Computed values

## orthorhombic CuHg2BSe2S2 (Pmn21, orthorhombic)
DFT (PBEsol) results
Voigt–Reuss–Hill shear modulus: 26.41 GPa
VRH Young's modulus: 70.64 GPa
ν_VRH: 0.337
polycrystalline longitudinal elastic wave velocity v_l: 3.895 km s⁻¹
v_t (polycrystal): 1.929 km s⁻¹

## BaCaAg2As2 (C2/m)
GW (G0W0@r²SCAN) results
computed VBM–CBM gap: 0.33 eV

## trigonal In6P4AsSb (P3m1, trigonal)
DFT (r2SCAN) results
remark: without LO-TO splitting
highest phonon wavenumber at q = 0 (without LO–TO splitting): 325 cm^-1

## trigonal CsYCdBr6 (P312, trigonal)
PBE0-1/3 results
cell volume per atom: 41.3 Å³/atom

## hexagonal WRu3 (P63/mmc, hexagonal)
HISS results
N(E) within ~0.2 eV of E_F: 0.834 states/eV per atom

## tetragonal W2SnP (P4mm, tetragonal)
DFT (PBEsol) results
elastic stiffness coefficient c13: 110.8 GPa
elastic stiffness coefficient c33: 264.9 GPa
elastic stiffness coefficient c44: 124.2 GPa
ν_VRH: 0.228
polycrystalline longitudinal elastic wave velocity v_l: 5.023 km s⁻¹
v_t (polycrystal): 2.982 km s⁻¹

## Ge3Si7 (R3m)
DFT (r2SCAN) results
formation energy per atom: 0.01 eV/atom

## tetragonal LaScRu (P4/nmm, tetragonal)
PET-MAD-S 1.6 (machine-learned potential) results
remark: doubtful: it relaxed to a cell whose proportions differ from the given one's by over 8%
formation energy per atom: -0.34 eV/atom

## triclinic In4S2Te3Se (P1, triclinic), +1% (010) biaxial strain
SCAN+rVV10 results
computed VBM–CBM gap: 1.30 eV

## cubic lead(IV) sulfide (Fd-3m, cubic)
DFT (PBEsol) results
cell volume per atom: 25.7 Å³/atom

## Cd3Zn3S2Se4 (P3m1)
DFT (r2SCAN) results
crystallographic density D_x: 5.141 g/cc
⟨d_NN⟩: 2.480 Å
lattice parameter a: 4.089 Å
c lattice constant: 20.37 Å
⟨d⟩ from the Zn site to its 4 NNs: 2.469 Å

## orthorhombic HgCd3O4 (Pmmm, orthorhombic)
DFT (r2SCAN) results
remark: without LO-TO splitting
highest phonon wavenumber at q = 0 (without LO–TO splitting): 407 cm^-1

## monoclinic Co2P2SeS (P21, monoclinic)
optPBE-vdW results
cell volume per atom: 14.3 Å³/atom

## BaAgSiGe2 (I4mm)
DFT (PBEsol) results
compression modulus: 70 GPa

## cubic LaAlF6 (Fm-3m, cubic)
DFT (PBEsol) results
Voigt–Reuss–Hill shear modulus: 32.89 GPa
VRH Young's modulus: 87.56 GPa
elastic stiffness coefficient c11: 214.8 GPa
elastic stiffness coefficient c12: 22.25 GPa
elastic stiffness coefficient c44: 12.80 GPa
ν_VRH: 0.331

## rhombohedral Ga7P6As (R3m, rhombohedral)
optB86b-vdW results
remark: doubtful: it includes the strain energy of another functional's geometry
formation energy per atom: -0.39 eV/atom